| Formula | Symmetry | Functional | Magnetic moment per atom [μ_B/atom] |
|---|---|---|---|
| orthorhombic TlBF4 | Pnma | r²SCAN+rVV10 | 0.0 |
| montroydite (HgO) | - | r²SCAN | 0.0 |
| monoclinic Sr2MgBr6 | P21/c | r²SCAN | 0.0 |
| monoclinic Zn3Be2Se5 | C2 | HSE06 | 0.0 |
| trigonal ScGaS3 | P-3m1 | r²SCAN+D4 | 0.0 |
| ThUSb2 | P4/mmm | r²SCAN | 0.0 |
| trigonal LaBiGeO6 | P312 | r²SCAN+rVV10 | 0.0 |
| cubic ScPd2Sb | Fm-3m | r²SCAN | 0.0 |
| RaSrSn2O6 | Fm-3m | r²SCAN | 0.0 |
| PdTa2Se6 | C2/m | r²SCAN+rVV10 | 0.0 |
| PaAl4 | Imma | BEEF-vdW | 0.0 |
| monoclinic Ti3Nb2Ge3 | P21/m | r²SCAN | 0.0 |
| trigonal Cs2LiRhI6 | P-3m1 | r²SCAN+rVV10 | 0.0 |
| rhombohedral La3Ni4 | R-3m | PBE | 0.0 |
| tetragonal ordered NaBa0.5Ca0.5As | P4/nmm | r²SCAN+rVV10 | 0.0 |
| tetragonal ordered Rb0.5Na0.5AlSn0.5Si0.5 | P4/nmm | r²SCAN | 0.0 |
| CaGeCl4 | C2/m | vdW-DF-cx | 0.0 |
| CsNbO3 | R-3 | r²SCAN+rVV10 | 0.0 |
| hexagonal CaPd3 | P63/mmc | r²SCAN | 0.0 |
| tetragonal LaSnTe3 | P4/nmm | r²SCAN+rVV10 | 0.0 |